ordered Ga₀.₇₅Al₀.₂₅P in P-43m, gold dopant on a gallium site, alloy with ordered site occupancies by DFT (r2SCAN) → Bader charge of the Au atom in charge state -1 -0.19 e, Bader charge of the Au atom in charge state -2 -0.26 e